Computed values

| Compound | Symmetry | Method | Density ρ [g/cc] | Energy relative to competing phases [meV per atom] |
|---|---|---|---|---|
| Hf1 O5 Te1 | P1̄, triclinic | r2SCAN+D3 | 7.71 | 15 |